Computed values

Calculations on D019 Ni₃Sn with TM yield a DOS within ~0.2 eV of E_F of 0.602 states/eV per atom. With SOGGA, we obtain for Cu₄Zn₅ (I4/mmm, No. 139) (biaxially strained by +2% in the (001) plane) a DOS within ~0.2 eV of E_F of 0.238 states/eV per atom.